First-principles data

## CuO₃Ta (space group C2/m), (1 1 0) surface plane
r2SCAN+U results
surface energy: 0.76 J/m²

## RhPdB (space group Fdd2), (111) surface
r2SCAN results
surface energy: 1.88 J/m²

## Bi₁₀Ca₂O₁₇ (space group P1), (0 0 1) surface plane
r2SCAN+rVV10 results
surface energy: 0.21 J/m²

## MnP-type TeZr (space group Pnma), (2 1 1) surface plane
r2SCAN results
surface energy: 0.91 J/m²

## orthorhombic O₅TiY₂ (space group Pnma), (2 1 0) surface plane
r2SCAN results
surface energy: 0.91 J/m²

## AlGa₃Mg₃ (space group Imm2), (0 1 0) surface plane
r2SCAN results
surface energy: 0.75 J/m²

## Mg₂N₄SrU (space group Fmm2), (1 0 1) surface plane
r2SCAN results
surface energy: 0.51 J/m²

## Al₁₁Mn₄ (space group P1̄), (0 1 0) surface plane
r2SCAN results
surface energy: 1.36 J/m²

## K4NaNb5O15 (space group Pm), (10-5) surface
r2SCAN results
surface energy: 0.71 J/m²

## ZrCoSn (space group P-62m), (20-21) surface
r2SCAN results
surface energy: 1.64 J/m²

## Ba2CaGe2N2 (space group P21/m), (10-1) surface
r2SCAN results
surface energy: 0.75 J/m²

## Hg₃Sn₃Th₂ (space group Pmmm), (0 0 1) surface plane
r2SCAN results
surface energy: 0.92 J/m²